formula; space group; theory; remark; result; experiment
U3TiGe5; P63/mcm; r2SCAN; -; "largest atomic moment 2.09 μB; magnetisation 0.14 T; size of the spin polarisation at Fermi level 30 %; lead of parallel spins over the best other order -31 meV per magnetic atom"; -
Ba5Mn2Sn2Te3; I4/mmm; r2SCAN; -; "largest atomic moment 4.35 μB; magnetisation 0.00 T; size of the spin polarisation at Fermi level 0.0 %; lead of parallel spins over the best other order -121 meV per magnetic atom"; -
tetragonal HfRu3B; P4/mbm, #127; r2SCAN; -; "largest atomic moment 1.22 μB; magnetisation 0.00 T; size of the spin polarisation at Fermi level 0.0 %; lead of parallel spins over the best other order -106 meV per magnetic atom"; -
tetragonal Rb2MnICl3; I4mm, #107; r2SCAN+U+rVV10; -; "largest atomic moment 4.43 μB; magnetisation 0.00 T; lead of parallel spins over the best other order -26 meV per magnetic atom"; -
monoclinic Ni2Mn3F10; C2/m, #12; r2SCAN+U; the magnetic order is undecided; "largest atomic moment 4.25 μB; magnetisation 0.00 T; lead of parallel spins over the best other order -21 meV per magnetic atom"; -
hexagonal CePdSb; P6_3mc, #186; r2SCAN; -; "largest atomic moment 1.01 μB; magnetisation 0.16 T; size of the spin polarisation at Fermi level 72 %; lead of parallel spins over the best other order 2 meV per magnetic atom"; CePdSb (phase not stated): ordered moment 0.9 μB (for Ce, low temperature), saturation moment per atom 0.4 μB
FeAu3Cl6; R-3; r2SCAN+rVV10; -; "largest atomic moment 3.92 μB; magnetisation 0.00 T; lead of parallel spins over the best other order -11 meV per magnetic atom"; -
Mn9O8Cl2; P1; r2SCAN; -; "largest atomic moment 4.04 μB; magnetisation 0.22 T; lead of parallel spins over the best other order -204 meV per magnetic atom"; -